First-principles data

an isolated silver adatom on the (100) surface of copper subjected to 1.5% tensile biaxial strain was studied in r2SCAN+rVV10, where its energy change for site exchange with a surface atom equals 0.312 eV.